Calculations on AgBS2 in P21 with PBEsol yield a volume per atom of 18 Å³/atom. Calculations on orthorhombic CdZnBa<sub>4</sub> in Cmmm with HSE06 yield a DOS near E<sub>F</sub> (about ±0.4 eV) of 0.865 states/eV per atom. Calculations on rhombohedral Al<sub>7</sub>P<sub>5</sub>Sb<sub>2</sub> in R3m with r2SCAN+SOC (remark: doubtful: it includes the strain energy of another functional's geometry) yield an E<sub>f</sub> of -0.5 eV/atom. With r²SCAN, we obtain for rhombohedral Zn<sub>3</sub>CaS<sub>2</sub>Se<sub>2</sub> in R3m a softest optical mode frequency at q = 0 (negative if unstable) of 13.91 1/cm, a ⟨ε<sub>∞</sub>⟩ of 5.366 and a zero-frequency electronic refractive index (directional average) of 2.316. With PBEsol, we obtain for hcp cobalt a softest optical mode frequency at q = 0 (negative if unstable) of 163.6 1/cm. Calculations on rhombohedral Zn<sub>2</sub>Zr<sub>3</sub>Sc<sub>2</sub> in R3m with PBEsol yield a second-order elastic constant C<sub>44</sub> of 34.16 GPa, a Hill-averaged Poisson ratio of 0.298, a longitudinal sound speed in the polycrystalline material of 4.947 km/s, a transverse acoustic velocity v<sub>T</sub> in polycrystalline form of 2.655 km/s and a θ<sub>D</sub>^el of 325.1 K. With LDA, we obtain for In3Al2AsSb4 in R3m (at 2 GPa) a softest optical mode frequency at q = 0 (negative if unstable) of 26.39 1/cm. Calculations on monoclinic Zn<sub>2</sub>Ba<sub>4</sub>As<sub>3</sub>P in Cm with r²SCAN yield a volume per atom of 30 Å³/atom. With RPA@r2SCAN, we obtain for monoclinic GaAlS<sub>2</sub>F<sub>2</sub> in Pm a mixing energy relative to GaSF and AlSF in the P3m1 structure of -2.501 meV/atom. With LDA, we obtain for tetragonal Hg<sub>3</sub>SSe<sub>2</sub> in I-4m2 a bulk modulus B of 60 GPa. With HSE06, we obtain for Cs2AuAs in Cmcm (+1.5% biaxial strain in the (001) plane, other dimensions held) a theoretical band gap E<sub>g</sub> of 1.5 eV. Calculations on B1 hafnium nitride with PBEsol yield a DOS near E<sub>F</sub> (about ±0.4 eV) of 0.298 states/eV per atom.